First-principles data

Crystal  Space group  Case  Functional  Remark  Result
Cu1 Hf1 Nb1 Ta1  F-43m, #216  fixed HfTaNbIr cell  HSE06  -  density of electronic states g(E) within roughly 0.2 eV on either side of the Fermi level 0.657 states/eV per atom; average v$_{F}$ 4.289 10⁵ m/s
As3 Ga2 In2 Sb1  P3m1, #156  at a pressure of 0.5 GPa  GAM  -  minimum optical phonon frequency ω$_{min}$ at the Γ point (imaginary modes negative) 31.07 cm⁻¹
Ba3Zr2SnO9  P-3m1  -  BLYP  -  calculated band gap 3.89 eV
zircon-type ScVO$_{4}$  -  -  PBEsol  -  G$_{H}$ 47.08 GPa; VRH-averaged elastic modulus E 128.7 GPa; single-crystal elastic constant C11 270.8 GPa; single-crystal elastic constant C12 85.50 GPa; single-crystal elastic constant C13 109.0 GPa; single-crystal elastic constant C33 308.3 GPa
Al1 Mo1  Cmmm, #65  -  WC+SOC  -  density of electronic states g(E) within roughly 0.2 eV on either side of the Fermi level 0.581 states/eV per atom; average v$_{F}$ 6.489 10⁵ m/s
Al1 B2 Ga1 In1 N5  Cm, #8  -  HSE06  -  calculated band gap 3.19 eV
Al2 As1 Ga2 Sb3  P3m1, #156  -  SCAN+rVV10  doubtful: the cell isn't fully relaxed  hole eff. mass (directional harmonic avg.) 0.094 mₑ
B1 Cu2 Ga1 S4  I-4, #82  uniaxial strain ∥ [100]: +1.5%  HSE06  without LO-TO splitting  highest-frequency Γ mode without LO–TO splitting 637 cm⁻¹
Ca1 Cu1 P1  P6$_{3}$/mmc, #194  -  r2SCAN  without LO-TO splitting  highest-frequency Γ mode without LO–TO splitting 299 cm⁻¹
MgH4O2Br2  C2/m  -  GW (G0W0 from r²SCAN)  -  calculated band gap 7.46 eV
CsRb2InI6  R3  -  HSE06  doubtful: it includes the strain energy of another functional's geometry  formation enthalpy -1.29 eV per atom
Ga5 Rh1 Sc1  P4/mmm, #123  -  HSE06  -  calculated band gap 0.00 eV
AgLaYAl  F-43m  -  HSE06  -  volume 26.5 Å3/atom
Al1 In2 Mg3 Y6  Immm, #71  -  AM05  -  density of electronic states g(E) within roughly 0.4 eV on either side of the Fermi level 0.673 states/eV per atom
Mg1 S2 Se2 Zn3  R3m, #160  uniaxial strain ∥ [0001]: -1%  PBEsol  -  ε(0) 9.0
Ag2 Bi1 Br6 Na1  R3, #146  -  r2SCAN  -  lattice parameter a 7.269 Å; length of lattice vector c 19.78 Å; theoretical density 5.101 g/cm³; mean nearest-neighbour distance 2.835 Å; average distance from Br to its 4 nearest neighbors 2.916 Å
Ba3 Ge1 O5  P-43m, #215  -  SevenNet-l3i5 (machine-learned potential)  -  bulk modulus B$_{0}$ 71 GPa
Hf1 P2 Zr3  I4mm, #107  -  PET-OMAD-S (machine-learned potential)  without LO-TO splitting  highest-frequency Γ mode without LO–TO splitting 335 cm⁻¹
Cu2 Mg3 O6 Zn1  Pm, #6  -  r²SCAN+rVV10  doubtful  max. atomic spin moment m$_{s}$ 0.178 μB
Ga1 Li2 O4 Sc1  I-4, #82  -  MACE-MPA-0 (machine-learned potential)  -  volume 12.0 Å3/atom
C1 Ge5 Si2  Cmm2, #35  at a pressure of 12 GPa  PET-OMat-S (machine-learned potential)  -  minimum optical phonon frequency ω$_{min}$ at the Γ point (imaginary modes negative) 75.64 cm⁻¹
B2 Nb1 Sc1  Amm2, #38  -  LDA  -  formation enthalpy -0.65 eV per atom
Cu2 In1  C2/c, #15  (010) in-plane biaxial strain of +1.2%  PBEsol  -  volume 14.7 Å3/atom
Au3 Pd1 Zr2  P4mm, #99  -  r2SCAN  -  formation enthalpy -0.74 eV per atom